Simulation summary

r2SCAN+SOC gives Cd_In (next to 1 Al, 5 In and 8 Pd) in ordered PdIn0.75Al0.25 [P4/mmm] (1 in every 12 substituted) (remark: doubtful: it includes the strain energy of another functional's geometry) a substitution energy of 0.05 eV.
HSE06 predicts that a (010)-oriented double perovskite LiLa2NbO6 surface (film thickness 5.8 Å) has an electron affinity of 1.41 eV.
SOGGA11-X predicts that MgCdTe2 [Pmc21] has a calculated widest gap near the Fermi level of 3.988 eV and a calculated gap between filled and empty levels of 3.988 eV.
PET-MAD-S 1.6 (machine-learned potential) gives the (10-10) surface of YAgAl [P-62m] (12.4 Å film) a surface energy of 1.37 J/m².